Calculated properties

crystal; case; method; remark; depth of the projectile (at 37.3 fs) [Å]; depth of the projectile (at 56.1 fs) [Å]; depth of the projectile (at 98.1 fs) [Å]; depth of the projectile (at 116.1 fs) [Å]; depth of the projectile (at 134.1 fs) [Å]; depth of the projectile (at 170.1 fs) [Å]
fluorinated monoclinic HfO2(-111) at a coverage of 18.3 F nm⁻²; one impact of a neutral 25 eV Ar atom, incident along the normal, on a line that passes 1.14 Å from F 1.0 Å above the top and 1.30 Å from Hf 0.5 Å below the top, slab at 0 K, depths below the host's highest atom, negative above it; r²SCAN molecular dynamics; one trajectory, not a mean; -0.79; -0.43; -1.35; -1.97; -2.61; -3.90